First-principles data

Calculations on ordered GaSe0.75S0.25 (P3m1) (-4.5% equibiaxial strain in (0001)) with r²SCAN+rVV10 yield an orientationally averaged effective hole mass (harmonic average) of 0.434 m0.
Calculations on ordered Zr0.25Hf0.75O2 (P-4m2) (using the ZrTi3O8 cell parameters) with PBE (remark: doubtful) yield an orientationally averaged effective hole mass (harmonic average) of 0.967 m0.